Simulation summary

When the reaction Si2Cl6* → 2 SiCl3* on Si-terminated PtSi(011) (axes b < a < c) precovered with 5.7 Cl per nm² (1.58 nm² cell) is calculated with RPBE//rev-vdW-DF2 (remark: the layer rearranges into a higher form than its reference, and a lower one may exist; a lower path, on which other bonds change too, may exist; the clean surface's value is doubtful; it binds differently on the clean surface), the transition-state destabilisation relative to the clean surface, both energies referenced to the gas (positive = less stable) is 5.26 eV.

We ran r²SCAN on a Zn atom (bonded to 4 O; 3.32 Å from the defect) at an O vacancy (charge +2; the missing O was bonded to 3 In; nearest metals In at 2.2 Å, In at 2.4 Å, In at 2.7 Å, Ga at 2.8 Å and Zn at 3.3 Å) in amorphous InGaZnO_x (In/Ga/Zn molar ratio 2/3/1) (remark: such values missed their lab check; a learned potential made the glass; the sign means little, as η is near 1) and found that its ⁶⁷Zn quadrupolar coupling constant C_Q is 23.2 MHz and its asymmetry η$_{Q}$ of the quadrupole coupling tensor is 0.90.

When the transition state of the gas-phase protolysis Ru(CH2CHCH2)2(cod) + CH3OH → Ru(CH2CHCH2)(CH3O)(cod) + CH3CHCH2 (singlet path; cod: 1,5-cyclooctadiene) is calculated with ωB97X-D3(BJ), the breaking Ru–C bond length is 2.45 angstrom, the Mayer bond order for the Ru-C bond being cleaved is 0.64, the breaking H–O bond length is 1.29 angstrom, the Mayer bond order for the H-O bond being cleaved is 0.32, the Ru···O separation in the nascent bond is 2.11 angstrom and the Mayer bond order between the bond-forming Ru and O atoms is 0.40.

When scandium substituting for hafnium in zircon-type hafnium(IV) silicate (minimum-energy configuration at every charge state) is calculated with DD-r2SCAN (remark: not checked against measurements), the min eig(P$_{ij}$), elastic dipole tensor, q = -1, E$_{F}$ − E$_{VBM}$ = 0 (positive for expansion) is 1.6 eV, the intermediate principal value of the elastic dipole tensor (positive = expansive) for charge state -1, Fermi level at the VBM is 1.6 eV and the largest elastic dipole eigenvalue at charge -1, Fermi energy at the valence-band maximum (positive if the lattice expands) is 3.3 eV.

When randomly placed Ru atoms on Ni sites in NiSi in Pnma (12.0 per 100 lattice sites, or 24% of the Ni sites) is calculated with r2SCAN on PBEsol geometries (remark: a cell changed shape, which a film might not allow), the DOS at E$_{F}$ is 0.28 states/(eV atom).

We ran ωB97M-V//r2SCAN+rVV10 on the ligand transfer O* + SOBr2 → O-SOBr* + Br*, which hands Br to a top Mg atom (originally bonded to 5 O) on bare MgO(100) (1.41 nm² cell) (remark: not checked against measurements; the ligand ends on another atom) and found that its forward activation barrier starting from the adsorbed reactant is 0.42 eV, its TS energy relative to separated reactants is -0.31 eV and its reverse barrier (from the adsorbed state) is 1.48 eV.

When gaseous TeMe(NiPr2) (name: (diisopropylamido)(methyl)tellurium) is calculated with ωB97M-V//ωB97X-D3(BJ) (remark: not checked against measurements; the ion is at best metastable), the adiabatic ionization potential is 6.93 eV.

When the gas-phase protolysis SiH3N(CH3)2 + PH3 → CH3N(CH3)SiH2PH2 + H2 is calculated with PW6B95-D3(BJ)//ωB97X-D3(BJ), the ΔH of reaction at 298 K is -14.1 kJ mol⁻¹.